{"formula": "cubic BaF₂(111)/orthorhombic LaAsTe(001) heterojunction", "xc": "r²SCAN+rVV10 with HSE06 band edges", "VBM of BaF₂ relative to LaAsTe [eV]": -6.95, "CBM of BaF₂ relative to LaAsTe [eV]": 1.43}
{"formula": "trigonal CaO₂H₂(0001)/rhombohedral In₆WO₁₂(0001) heterojunction", "xc": "r²SCAN+rVV10 with HSE06 band edges", "VBM of CaO₂H₂ relative to In₆WO₁₂ [eV]": 0.570, "CBM of CaO₂H₂ relative to In₆WO₁₂ [eV]": 2.99}
{"formula": "Pnma CaTiO3(100) on Fd-3m La2Zr2O7(110)", "xc": "r²SCAN+rVV10 with HSE06 band edges", "VBM of CaTiO₃ relative to La₂Zr₂O₇ [eV]": -0.423, "CBM of CaTiO₃ relative to La₂Zr₂O₇ [eV]": -2.04}
{"formula": "Fm-3m SrF2(110) on I-42d AgGaS2(101)", "xc": "r²SCAN+rVV10 with HSE06 band edges", "VBM of SrF₂ relative to AgGaS₂ [eV]": -3.44, "CBM of SrF₂ relative to AgGaS₂ [eV]": 3.36}
{"formula": "orthorhombic CaZrO₃(010)/tetragonal HfO₂(001) heterojunction", "xc": "r²SCAN+rVV10 with HSE06 band edges", "VBM of CaZrO₃ relative to HfO₂ [eV]": 0.165, "CBM of CaZrO₃ relative to HfO₂ [eV]": -0.507}
{"formula": "cubic BP(110)/tetragonal PtS(101) heterojunction", "xc": "r²SCAN+rVV10 with HSE06 band edges", "VBM of BP relative to PtS [eV]": -0.188, "CBM of BP relative to PtS [eV]": 0.196}
{"formula": "cubic Li₂S(111)/cubic CeO₂(111) heterojunction", "xc": "r²SCAN+rVV10 with HSE06 band edges", "VBM of Li₂S relative to CeO₂ [eV]": 1.40, "CBM of Li₂S relative to CeO₂ [eV]": 2.25}
{"formula": "cubic ZnSe(110)/orthorhombic SrCO₃(001) heterojunction", "xc": "r²SCAN+rVV10 with HSE06 band edges", "VBM of ZnSe relative to SrCO₃ [eV]": 1.44, "CBM of ZnSe relative to SrCO₃ [eV]": -2.62}
{"formula": "orthorhombic LaYO₃(100)/cubic Ca₃BiN(110) heterojunction", "xc": "r²SCAN+rVV10 with HSE06 band edges", "VBM of LaYO₃ relative to Ca₃BiN [eV]": -4.28, "CBM of LaYO₃ relative to Ca₃BiN [eV]": 1.37}
{"formula": "P63/mmc BN(0001) on F-43m CdS(110)", "xc": "r²SCAN+rVV10 with HSE06 band edges", "VBM of BN relative to CdS [eV]": 0.0270, "CBM of BN relative to CdS [eV]": 3.43}
{"formula": "zinc-blende ZnTe(110)/trigonal CaMg₂N₂(0001) heterojunction", "xc": "r²SCAN+rVV10 with HSE06 band edges", "VBM of ZnTe relative to CaMg₂N₂ [eV]": -0.299, "CBM of ZnTe relative to CaMg₂N₂ [eV]": -1.57}
{"formula": "ilmenite-type CaSnO₃(01-12)/cubic Si(110) heterojunction", "xc": "r²SCAN+rVV10 with HSE06 band edges", "VBM of CaSnO₃ relative to Si [eV]": -3.46, "CBM of CaSnO₃ relative to Si [eV]": 0.228}
{"formula": "rhombohedral AlF₃(0001)/rhombohedral GaF₃(0001) heterojunction, coincidence cell 3", "xc": "r²SCAN+rVV10 with HSE06 band edges", "VBM of AlF₃ relative to GaF₃ [eV]": 0.179, "CBM of AlF₃ relative to GaF₃ [eV]": 3.16}
{"formula": "cubic LiCl(100)/SiC(110) [F-43m] heterojunction", "xc": "r²SCAN+rVV10 with HSE06 band edges", "VBM of LiCl relative to SiC [eV]": -2.69, "CBM of LiCl relative to SiC [eV]": 2.98}
{"formula": "cubic RbBr(100)/tetragonal ZnP₂(001) heterojunction", "xc": "r²SCAN+rVV10 with HSE06 band edges", "VBM of RbBr relative to ZnP₂ [eV]": -3.25, "CBM of RbBr relative to ZnP₂ [eV]": -0.0130}
{"formula": "wurtzite-derived Zn₂PN₃(100)/cubic C(110) heterojunction", "xc": "r²SCAN+rVV10 with HSE06 band edges", "VBM of Zn₂PN₃ relative to C [eV]": 0.318, "CBM of Zn₂PN₃ relative to C [eV]": -0.775}
{"formula": "Fm-3m BaF2(111) on Cmc21 Ag5SbS4(010)", "xc": "r²SCAN+rVV10 with HSE06 band edges", "VBM of BaF₂ relative to Ag₅SbS₄ [eV]": -3.40, "CBM of BaF₂ relative to Ag₅SbS₄ [eV]": 3.95}
{"formula": "hexagonal GaN(10-10)/rhombohedral MgCN₂(01-12) heterojunction", "xc": "r²SCAN+rVV10 with HSE06 band edges", "VBM of GaN relative to MgCN₂ [eV]": 0.668, "CBM of GaN relative to MgCN₂ [eV]": -1.16}
{"formula": "P41212 SiO2(100) on Fd-3m C(110), fit 3", "xc": "r²SCAN+rVV10 with HSE06 band edges", "VBM of SiO₂ relative to C [eV]": -2.04, "CBM of SiO₂ relative to C [eV]": 0.215}
{"formula": "Fd-3m C(110) on I-42d CuAlTe2(110)", "xc": "r²SCAN+rVV10 with HSE06 band edges", "VBM of C relative to CuAlTe₂ [eV]": -0.246, "CBM of C relative to CuAlTe₂ [eV]": 2.95}
{"formula": "hexagonal ZnO(10-10)/rhombohedral MgTiO₃(01-12) heterojunction, coincidence cell 2", "xc": "r²SCAN+rVV10 with HSE06 band edges", "VBM of ZnO relative to MgTiO₃ [eV]": 0.929, "CBM of ZnO relative to MgTiO₃ [eV]": -1.82}
{"formula": "orthorhombic InGaN₂(010) [wurtzite (10-10)]/hexagonal ZnO(10-10) heterojunction", "xc": "r²SCAN+rVV10 with HSE06 band edges", "VBM of InGaN₂ relative to ZnO [eV]": 1.02, "CBM of InGaN₂ relative to ZnO [eV]": 0.0939}
{"formula": "monoclinic ZnV₂O₆(10-1)/hexagonal CdSe(10-10) heterojunction", "xc": "r²SCAN+rVV10 with HSE06 band edges", "VBM of ZnV₂O₆ relative to CdSe [eV]": -2.52, "CBM of ZnV₂O₆ relative to CdSe [eV]": -0.393}
{"formula": "cubic NaCl(100)/tetragonal Ba₂CaWO₆(110) heterojunction", "xc": "r²SCAN+rVV10 with HSE06 band edges", "VBM of NaCl relative to Ba₂CaWO₆ [eV]": -0.641, "CBM of NaCl relative to Ba₂CaWO₆ [eV]": 1.80}
{"formula": "orthorhombic MoO₃(100)/orthorhombic BiInO₃(110) heterojunction", "xc": "r²SCAN+rVV10 with HSE06 band edges", "VBM of MoO₃ relative to BiInO₃ [eV]": -1.57, "CBM of MoO₃ relative to BiInO₃ [eV]": -2.20}
{"formula": "cubic SrF₂(111)/monoclinic HfS₃(001) heterojunction", "xc": "r²SCAN+rVV10 with HSE06 band edges", "VBM of SrF₂ relative to HfS₃ [eV]": -2.75, "CBM of SrF₂ relative to HfS₃ [eV]": 4.38}
{"formula": "cubic LiCl(100)/Ruddlesden-Popper Ba₂ZrS₄(001) heterojunction", "xc": "r²SCAN+rVV10 with HSE06 band edges", "VBM of LiCl relative to Ba₂ZrS₄ [eV]": -2.37, "CBM of LiCl relative to Ba₂ZrS₄ [eV]": 4.16}
{"formula": "cubic CaSe(100)/1:2 ordered perovskite Ba₃MgNb₂O₉(01-11) heterojunction", "xc": "r²SCAN+rVV10 with HSE06 band edges", "VBM of CaSe relative to Ba₃MgNb₂O₉ [eV]": 3.03, "CBM of CaSe relative to Ba₃MgNb₂O₉ [eV]": 1.62}
{"formula": "Pm-3m KMgF3(100) on Cmce Bi2TeO6(010)", "xc": "r²SCAN+rVV10 with HSE06 band edges", "VBM of KMgF₃ relative to Bi₂TeO₆ [eV]": -2.15, "CBM of KMgF₃ relative to Bi₂TeO₆ [eV]": 4.68}
{"formula": "cubic GaP(100)/kesterite Cu₂ZnSnS₄(100) heterojunction", "xc": "r²SCAN+rVV10 with HSE06 band edges", "VBM of GaP relative to Cu₂ZnSnS₄ [eV]": -0.203, "CBM of GaP relative to Cu₂ZnSnS₄ [eV]": 0.680}
{"formula": "cubic ScN(100)/cubic InAs(100) heterojunction", "xc": "r²SCAN+rVV10 with HSE06 band edges", "VBM of ScN relative to InAs [eV]": 0.0417, "CBM of ScN relative to InAs [eV]": 0.674}
{"formula": "cubic NaF(100)/cubic CaTe(100) heterojunction", "xc": "r²SCAN+rVV10 with HSE06 band edges", "VBM of NaF relative to CaTe [eV]": -5.63, "CBM of NaF relative to CaTe [eV]": 1.18}